Calculated properties

wurtzite GaN (space group P6$_{3}$mc), substitutional Re on the Ga site, charge +2, spin 1, about C3v symmetry, nucleus: Ga with 4 N at 1.92 to 2.04 Å, 3.21 Å from the atom with the most spin, mean of 3 alike | r2SCAN on HSE06 geometries (remark: the isotropic part lacks core polarization; in a test radical the isotropic part was over 25% off the all-electron value) | ⁶⁹Ga isotropic hyperfine coupling: 52.5 MHz | axial hyperfine coupling constant b of ⁶⁹Ga (with A∥ = a + 2b): 3.77 MHz
beta-Ga$_{2}$O$_{3}$, defect pair of an O self-interstitial and substitutional Sn on the Ga site, charge 0, spin 1/2, on the Ga site with 6 O at a mean 2.00 Å, about C1 symmetry, nucleus: Ga with 5 O at 1.86 to 2.01 Å, 2.01 Å from the atom with the most spin | r2SCAN on HSE06 geometries (remark: this charge is never the stable one; the isotropic part lacks core polarization; in a test radical the isotropic part was over 25% off the all-electron value) | ⁶⁹Ga isotropic hyperfine coupling: -77.0 MHz | axial hyperfine coupling constant b of ⁶⁹Ga (with A∥ = a + 2b): -1.66 MHz
sapphire (Al$_{2}$O$_{3}$), defect pair of interstitial H and substitutional Ga on the Al site, charge 0, spin 1/2, about C3 symmetry, nucleus: Ga with 1 H at 1.86 Å and 6 O at 1.93 to 2.05 Å, part of the defect, 1.86 Å from the atom with the most spin | DD-PBE0 on HSE06 geometries (remark: this charge is never the stable one; the isotropic part lacks core polarization) | ⁶⁹Ga isotropic hyperfine coupling: -123 MHz | axial hyperfine coupling constant b of ⁶⁹Ga (with A∥ = a + 2b): 12.7 MHz
zinc-blende GaAs, defect pair of substitutional S on the As site and a Ga-on-As antisite defect, charge 0, spin 1/2, about C1 symmetry, nucleus: Ga with 1 Ga at 2.43 Å and 3 As at 2.46 to 2.51 Å, 2.43 Å from the atom with the most spin | PBEsol on HSE06 geometries (remark: sensitive to the k-mesh; the isotropic part lacks core polarization) | ⁶⁹Ga isotropic hyperfine coupling: 142 MHz | axial hyperfine coupling constant b of ⁶⁹Ga (with A∥ = a + 2b): 15.3 MHz
zinc-blende GaP (space group F-43m), defect pair of substitutional Zn on the Ga site and substitutional Mg on the Ga site, charge -1, spin 1/2, about Cs symmetry, nucleus: Ga with 4 P at 2.32 to 2.37 Å, 2.32 Å from the atom with the most spin, mean of 2 alike | r2SCAN on HSE06 geometries (remark: probably depends on the cell's size; the isotropic part lacks core polarization; in a test radical the isotropic part was over 25% off the all-electron value) | ⁶⁹Ga isotropic hyperfine coupling: -34.7 MHz | axial hyperfine coupling constant b of ⁶⁹Ga (with A∥ = a + 2b): -1.21 MHz
HfZrO4 (space group Pc), Ga on Hf's site next to a vacancy of O, polar orthorhombic phase, Hf and Zr in alternate (001) planes, charge -2, spin 1/2, on the O site with 2 Hf and 1 Zr at a mean 2.11 Å, about C1 symmetry, nucleus: Ga with 2 O at 1.97 to 2.04 Å, part of the defect, 3.05 Å from the atom with the most spin | DD-PBE0 on HSE06 geometries (remark: the isotropic part lacks core polarization) | ⁶⁹Ga isotropic hyperfine coupling: 653 MHz | axial hyperfine coupling constant b of ⁶⁹Ga (with A∥ = a + 2b): 54.9 MHz
bixbyite In$_{2}$O$_{3}$, defect pair of substitutional N on the O site and substitutional Ga on the In site, charge 0, spin 1/2, on the In site with 6 O at a mean 2.19 Å, about C1 symmetry, nucleus: Ga with 4 O at 1.97 to 2.25 Å and 1 N at 2.00 Å, part of the defect, 2.0 Å from the atom with the most spin | r2SCAN on HSE06 geometries (remark: the isotropic part lacks core polarization; in a test radical the isotropic part was over 25% off the all-electron value) | ⁶⁹Ga isotropic hyperfine coupling: -118 MHz | axial hyperfine coupling constant b of ⁶⁹Ga (with A∥ = a + 2b): -1.64 MHz